Within PBE0-D3(BJ), the gas-phase reaction Co(MeCp)(cod) → Co(MeCp) + cod (cod: 1,5-cyclooctadiene) is found to have a r_min(Co–C), leaving ligand, reactant of 1.994 Å, a longest Co-C bond length to the leaving ligand in the reactant of 2.003 Å, a sum of Wiberg-Mayer bond orders to the leaving ligand of 1.91, a Bader charge of the leaving ligand in the reactant of -0.33 e and an electronic dissociation energy with fragments kept at their geometries in the reactant of 391 kJ/mol.